| compound | space group | case | method | reduction in step energy per period due to relaxation [meV] | number of missing neighbors within 2.92 Å per step period, in excess of those of the terraces | translational period parallel to the ledge [Å] | step height h [Å] |
|---|---|---|---|---|---|---|---|
| cobalt | P6₃/mmc | step running along the [1̄21̄0] direction on the (101̄0) facet, (202̄1) vicinal slab, no reconstruction, step height 1 layer, terrace width 7.9 Å, short first interlayer spacing on the terrace, lowest-energy step-edge termination (PBEsol), minimum coordination number 8 at Co | PBEsol | 5 | 1 | 2.45 | 2.13 |